Simulation summary

Compound	Case	Theory	Remark	Result
hydroxylated anatase TiO2(001), with 4.7 terminal OH per nm², after adsorbing 4.7 HF per nm²	1.28 nm² cell	r2SCAN+rVV10	a rebuilt layer, which a real surface needn't reach; from a provisional projection	back-bond strength as mean ICOHP before modification, Ti–O bonds that stay intact at surface Ti bonding to 1 added F -4.64 eV; avg. ICOHP (Ti–O back bonds, intact), after modification, surface Ti bound to 1 added F -4.72 eV
a rearranged form of amorphous InGaZnO4 with OH, after adsorbing 1.7 HCl per nm²	1.16 nm² cell	r2SCAN+rVV10	a rebuilt layer, which a real surface needn't reach; from a provisional projection; one patch of a glass that a learned potential made	back-bond strength as mean ICOHP before modification, In–O bonds that stay intact at surface In bonding to 1 added Cl -3.20 eV; avg. ICOHP (In–O back bonds, intact), after modification, surface In bound to 1 added Cl -3.15 eV
initially bare rutile SnO2(110), after adsorbing 3.1 HCl per nm²	1.29 nm² cell	r2SCAN+rVV10	from a provisional projection; sensitive to the slab's thickness	back-bond strength as mean ICOHP before modification, Sn–O bonds that stay intact at surface Sn bonding to 1 added Cl -5.00 eV; avg. ICOHP (Sn–O back bonds, intact), after modification, surface Sn bound to 1 added Cl -4.45 eV
hydroxylated m-HfO₂(001) (7.6 bridging OH nm⁻²) after exchange of 7.6 OH nm⁻² for Br	1.05 nm² cell	r2SCAN+rVV10	from a provisional projection	back-bond strength as mean ICOHP before modification, Hf–O bonds that stay intact at surface Hf bonding to 1 added Br -4.33 eV; avg. ICOHP (Hf–O back bonds, intact), after modification, surface Hf bound to 1 added Br -5.32 eV
initially bare bixbyite Y₂O₃(111) surface at an adsorbed HCl coverage of 9.3 nm⁻²	1.94 nm² cell	r2SCAN+rVV10	a rebuilt layer, which a real surface needn't reach; from a provisional projection	back-bond strength as mean ICOHP before modification, Y–O bonds that stay intact at surface Y bonding to 2 added Cl -3.61 eV; avg. ICOHP (Y–O back bonds, intact), after modification, surface Y bound to 2 added Cl -3.41 eV
originally adsorbate-free amorphous Al₂O₃ following oxygen-to-chlorine exchange (5.4 O removed per nm², 2 Cl added per O removed)	1.11 nm² cell	r2SCAN+rVV10	a rebuilt layer, which a real surface needn't reach; from a provisional projection; one patch of a glass that a learned potential made	back-bond strength as mean ICOHP before modification, Al–O bonds that stay intact at surface Al bonding to 1 added Cl -5.73 eV; avg. ICOHP (Al–O back bonds, intact), after modification, surface Al bound to 1 added Cl -5.59 eV
initially clean bixbyite In₂O₃(111) with 3.4 O atoms per nm² each replaced by 2 Br	1.78 nm² cell	r2SCAN+rVV10	a rebuilt layer, which a real surface needn't reach; from a provisional projection	back-bond strength as mean ICOHP before modification, In–O bonds that stay intact at surface In bonding to 1 added Br -3.52 eV; avg. ICOHP (In–O back bonds, intact), after modification, surface In bound to 1 added Br -3.61 eV
α-quartz SiO₂(0001) after exchange of 3.5 O/nm² for F at a F:O ratio of 2:1, starting from the bare siloxane termination	1.44 nm² cell	r2SCAN+rVV10	a rebuilt layer, which a real surface needn't reach; from a provisional projection	back-bond strength as mean ICOHP before modification, Si–O bonds that stay intact at surface Si bonding to 1 added F -9.12 eV; avg. ICOHP (Si–O back bonds, intact), after modification, surface Si bound to 1 added F -9.09 eV
hydroxylated monoclinic ZrO2(-111), with 4.5 bridging OH per nm², after replacing 4.5 OH per nm² by F	1.33 nm² cell	r2SCAN+rVV10	from a provisional projection	back-bond strength as mean ICOHP before modification, Zr–O bonds that stay intact at surface Zr bonding to 1 added F -3.98 eV; avg. ICOHP (Zr–O back bonds, intact), after modification, surface Zr bound to 1 added F -4.02 eV
TiN(111), with a full layer of O in the places of the next N, after adsorbing 12.9 Cl per nm²	0.93 nm² cell	r2SCAN+rVV10	a rebuilt layer, which a real surface needn't reach; from a provisional projection	bond-averaged ICOHP before surface treatment for the retained back bonds to oxygen of a raised surface titanium atom binding 1 added Cl -4.22 eV; ⟨ICOHP⟩ of intact Ti–O back bonds after modification (lifted surface Ti carrying 1 added Cl) -4.79 eV
initially bare MgO(100) after substitution of 2.8 O per nm², each by 2 Cl	1.41 nm² cell	r2SCAN+rVV10	a rebuilt layer, which a real surface needn't reach; from a provisional projection	back-bond strength as mean ICOHP before modification, Mg–O bonds that stay intact at surface Mg bonding to 1 added Cl -1.38 eV; avg. ICOHP (Mg–O back bonds, intact), after modification, surface Mg bound to 1 added Cl -1.38 eV
originally bare (101̄0) face of wurtzite-type ZnO after uptake of 1.5 HF molecules per square nanometer	1.34 nm² cell	r2SCAN+rVV10	from a provisional projection	back-bond strength as mean ICOHP before modification, Zn–O bonds that stay intact at surface Zn bonding to 1 added F -2.41 eV; avg. ICOHP (Zn–O back bonds, intact), after modification, surface Zn bound to 1 added F -1.87 eV